First-principles data

| formula | space group | case | functional | result | observed |
|---|---|---|---|---|---|
| Bi2S5 | P21 | - | r2SCAN+rVV10 | calculated density 5.32 g/cm³; energy above the convex hull of competing phases 27 meV per atom; cohesive energy E_c 3.22 eV atom⁻¹ | - |
| Mn2Ir | No. 141 | - | r²SCAN | calculated density 12.14 g/cm³; energy above the convex hull of competing phases -14 meV per atom; cohesive energy E_c 4.94 eV atom⁻¹; D(E_F) 0.57 per eV per atom | - |
| copper stannate | No. 14 | - | r2SCAN+rVV10 | calculated density 6.70 g/cm³; energy above the convex hull of competing phases 43 meV per atom; cohesive energy E_c 4.68 eV atom⁻¹ | - |
| SrSn2Bi2As2 | No. 166 | - | r²SCAN | calculated density 6.86 g/cm³; energy above the convex hull of competing phases 28 meV per atom; cohesive energy E_c 3.08 eV atom⁻¹; D(E_F) 0.03 per eV per atom | - |
| RhTaMoO7 | No. 186 | - | r2SCAN+rVV10 | calculated density 6.05 g/cm³; energy above the convex hull of competing phases 172 meV per atom; cohesive energy E_c 6.02 eV atom⁻¹ | - |
| ZrB2P2 | No. 187 | - | r²SCAN | calculated density 4.38 g/cm³; energy above the convex hull of competing phases 570 meV per atom; cohesive energy E_c 5.29 eV atom⁻¹; D(E_F) 0.14 per eV per atom | - |
| Hg3BeS4 | No. 1 | - | r2SCAN+rVV10 | calculated density 7.23 g/cm³; energy above the convex hull of competing phases 77 meV per atom; cohesive energy E_c 2.72 eV atom⁻¹ | - |
| SnIrTeSe6 | No. 10 | - | r2SCAN+rVV10 | calculated density 6.82 g/cm³; energy above the convex hull of competing phases 14 meV per atom; cohesive energy E_c 3.59 eV atom⁻¹; D(E_F) 0.20 per eV per atom | - |
| NbWCo4 | F-43m | - | r²SCAN | calculated density 11.20 g/cm³; cohesive energy E_c 5.53 eV atom⁻¹; D(E_F) 0.808 per eV per atom | - |
| ZrCo3Ge3 | C2/m | - | r²SCAN | calculated density 7.55 g/cm³; energy above the convex hull of competing phases 321 meV per atom; cohesive energy E_c 4.54 eV atom⁻¹; D(E_F) 0.52 per eV per atom | - |
| K2Se2O7 | No. 5 | - | r²SCAN | calculated density 2.80 g/cm³; energy above the convex hull of competing phases 43 meV per atom; cohesive energy E_c 3.59 eV atom⁻¹ | - |
| Sr3YFeN4 | No. 11 | - | r²SCAN | calculated density 4.57 g/cm³; energy above the convex hull of competing phases 180 meV per atom; cohesive energy E_c 4.58 eV atom⁻¹ | - |
| chromium(II) selenide | No. 129 | - | r2SCAN+rVV10 | calculated density 5.06 g/cm³; energy above the convex hull of competing phases 194 meV per atom; cohesive energy E_c 3.74 eV atom⁻¹; D(E_F) 0.14 per eV per atom | CrSe (P63/mmc): density = 6.1 g/cm³ |
| TbZrVO6 | No. 13 | ISPIN = 1 | r²SCAN | calculated density 5.35 g/cm³ | - |
| Ca2In2O5 | No. 62 | - | r²SCAN | calculated density 5.07 g/cm³; energy above the convex hull of competing phases 70 meV per atom; cohesive energy E_c 4.98 eV atom⁻¹ | - |
| IrMo3Te5 | No. 26 | - | r2SCAN+rVV10 | calculated density 8.62 g/cm³; energy above the convex hull of competing phases 76 meV per atom; cohesive energy E_c 4.47 eV atom⁻¹; D(E_F) 0.12 per eV per atom | - |
| HoCoFeCl7 | No. 5 | - | r2SCAN+U+rVV10 | calculated density 3.88 g/cm³; energy above the convex hull of competing phases 9 meV per atom | - |
| TaNb2Se5 | Cm | - | r2SCAN+rVV10 | calculated density 7.72 g/cm³; energy above the convex hull of competing phases 6 meV per atom; cohesive energy E_c 5.43 eV atom⁻¹; D(E_F) 0.05 per eV per atom | - |
| Sc2SnSe5 | C2/m | - | r2SCAN+rVV10 | calculated density 5.03 g/cm³; energy above the convex hull of competing phases 13 meV per atom; cohesive energy E_c 4.56 eV atom⁻¹ | - |
| Cs4InSn2Bi | No. 15 | - | r²SCAN | calculated density 4.74 g/cm³; energy above the convex hull of competing phases 44 meV per atom; cohesive energy E_c 2.15 eV atom⁻¹ | - |
| Bi2CrSbS6 | No. 166 | - | r2SCAN+rVV10 | calculated density 5.84 g/cm³; energy above the convex hull of competing phases 239 meV per atom; cohesive energy E_c 3.35 eV atom⁻¹; D(E_F) 0.35 per eV per atom | - |
| ScW7 | Im-3m | - | r²SCAN | calculated density 17.10 g/cm³; cohesive energy E_c 7.34 eV atom⁻¹; D(E_F) 0.618 per eV per atom | - |
| chromium sulfide bromide | No. 164 | - | r2SCAN+rVV10 | calculated density 4.27 g/cm³; cohesive energy E_c 3.79 eV atom⁻¹ | CrSBr (Pmmn): density = 4.148 g/cm³ (single crystal, 100 K, single-crystal XRD) |
| VPdAu | C2/m | - | r²SCAN | calculated density 12.71 g/cm³; cohesive energy E_c 4.31 eV atom⁻¹; D(E_F) 0.331 per eV per atom | - |